Calculated properties

DFT-PBEsol predicts that a 2D sheet of Ta3MoSe5S3 has a mean NN distance of 2.480 angstrom, a thickness excluding van der Waals radii of 3.466 angstrom, a lattice parameter a of 6.686 angstrom, a lattice parameter b of 6.691 angstrom, a mean Mo–neighbor distance (6 nearest neighbors) of 2.507 angstrom and a mean Ta–neighbor distance (6 nearest neighbors) of 2.528 angstrom.

DFT-PBEsol gives the PtNiGe (1 0 0) surface (No. 59) (slab thickness = 9.8 Å) a near-Fermi-level density of states (DOS, window half-width ≈ 0.2 eV) of 0.551 states/eV per atom.

PBE+D3(BJ) gives the (11-20) surface of MgSnN2 (magnesium tin nitride) (No. 160) (slab thickness = 6.8 Å) a surface energy of 1.6 J/m2.

DFT-r2SCAN predicts that the ordered CoGe0.5Si0.5 (0 0 1) surface (No. 4) (slab thickness = 9.1 Å) (remark: doubtful: it includes the strain energy of another functional's geometry) has a surface energy of 2.0 J/m2.

optB86b-vdW gives InBF4 (indium(I) tetrafluoroborate) (No. 62) a calculated largest spacing between adjacent energy levels near the Fermi level of 4.619 eV and a calculated gap between the highest occupied and lowest unoccupied levels of 4.619 eV.

DFT-PBEsol gives Ca2Br3Cl (Pm) a bulk modulus B of 22 GPa.

DFT-r2SCAN gives a neutral N vacancy (site 3 of 3) in YSc5N6 (No. 164) (36-atom host supercell) a mean outward displacement of first-shell atoms from the defect site of 0.106 angstrom and a greatest distance moved by any host atom of 0.106 angstrom.

MACE-MPA-0 (machine-learned potential) predicts that ZrSiGeO6 (P2) has a heat of formation of -2.6 eV/atom.

DFT-PBE predicts that the KMnP (1 0 0) surface (No. 129) (slab thickness = 9.5 Å) (remark: not the ground state) has a work function of 2.9 eV.

DFT-PBEsol predicts that a neutral Mo vacancy in MoW2N3 (R32) (24-atom cell, from the pure elements) has a formation enthalpy of -1.4 eV.

HSE06@PBE predicts that a neutral O interstitial in Ge2N2O (Cmc21) (30-atom cell) has a calculated largest spacing between adjacent energy levels near the Fermi level of 3.461 eV and a calculated gap between the highest occupied and lowest unoccupied levels of 3.461 eV.

PBE+U gives a 2D sheet of SnCuO2 (No. 99) (2-layer) a work function of 5.1 eV.

B3LYP gives La substituting for Ca in cotunnite-type CaH2 (Pnma) (1 in 8) a calculated largest spacing between adjacent energy levels near the Fermi level of 3.126 eV, a calculated gap between the highest occupied and lowest unoccupied levels of 0.286 eV, a total spin magnetic moment of the cell of 1 μ_B and a largest local spin magnetic moment μ_spin of 0.117 μ_B.

In experiments on InSb (F-43m), the ionisation energy is 4.77 eV (photothreshold). DFT-PBE predicts that the wurtzite indium antimonide (10-10) surface (slab thickness = 16.2 Å) has an ionization energy of 4.5 eV.

DFT-r2SCAN gives a neutral Ge vacancy in Si2CGe (No. 156) (36-atom host supercell) a mean outward displacement of first-shell atoms from the defect site of -0.388 angstrom and a greatest distance moved by any host atom of 0.516 angstrom.

DFT-r2SCAN predicts that InAl3As4 (Amm2) has a hole eff. mass (directional harmonic avg.) of 0.229 mₑ.